## Ga₂Au₂SSe₃ (C2, monoclinic)
AM05 results
directionally averaged hole effective mass (harmonic mean): 0.234 mₑ

## 3R-GaSe, +1.6% uniaxial deformation along [112̄0], cell otherwise fixed
r2SCAN+D3(BJ) results
remark: without LO-TO splitting
highest optical phonon frequency at Γ: 307 cm⁻¹
expt.: unstrained GaSe (γ, R3m): highest zone-centre phonon = 307.4 cm⁻¹ (single crystal, 298 K, A1 mode, Raman scattering)

## ordered InP₀.₅Sb₀.₅ (R3m, rhombohedral)
HSE06 results
volume per atom: 30 A^3/atom

## PbTa2O6 (P4/mmm)
SOGGA results
remark: doubtful
conduction-band effective mass: 0.43 mₑ

## Ga₂Tl₂S₃Te (P3m1, trigonal), under 1 GPa pressure
r2SCAN+D3(BJ) results
remark: without LO-TO splitting
highest optical phonon frequency at Γ: 284 cm⁻¹

## LuGeTe₃ (P3̄1m, trigonal)
SevenNet-0+D3(BJ) (machine-learned potential) results
C44: 9.22 GPa
Poisson's ratio (Voigt–Reuss–Hill average): 0.333

## NaLi2P (Fm-3m)
vdW-DF-cx results
lowest ω_opt(Γ) (< 0 if imaginary): 196.7 cm⁻¹

## Mg3AlB8 (P6/mmm)
LDA results
DOS within ~0.4 eV of E_F: 0.179 states/eV per atom

## NaGaP2Se3S3 (P1)
r2SCAN+D3(BJ) results
volume per atom: 23 A^3/atom

## Co₂BaGe₂ (I4/mmm, tetragonal)
PBEsol+DMFT results
largest lasting magnetic moment of any d shell in the paramagnetic regime: 0.103 μB
instantaneous d-shell moment (maximum over sites): 1.399 μB
quasiparticle mass enhancement: 1.262

## AgMg₂Eu (Cmcm, orthorhombic)
PBEsol+U results
net magnetization: 1.8 Bohr magnetons per atom

## TiAg₂NaF₇ (Cm, monoclinic)
HSE06 results
remark: doubtful: it includes the strain energy of another functional's geometry
energy of mixing ΔE_mix (reference states: Ag₃TiF₇ and Na₃TiF₇, both in space group R3m): -5.599 meV per atom

## Au₂YSi₂ (I4/mmm, tetragonal)
r2SCAN results
E_form: -0.6 eV atom⁻¹

## ZnHgPb₂S₄ (P3m1, trigonal), at the lattice parameters of Cd₂HgZnS₄
HISS results
calculated VBM–CBM gap: 1.2 eV

## GaNi₄Nb (C2/m, monoclinic)
PBEsol results
volume per atom: 12 A^3/atom

## Zr₂V (P6/mmm, hexagonal)
PBEsol results
DOS within ~0.2 eV of E_F: 0.893 states/eV per atom
⟨v_F⟩: 3.262 10⁵ m/s
spin polarization ratio near the Fermi energy: 22.64 %
Voigt–Reuss–Hill shear modulus: 41.19 GPa
Young's modulus E in the Hill approximation: 109.9 GPa
C11: 191.8 GPa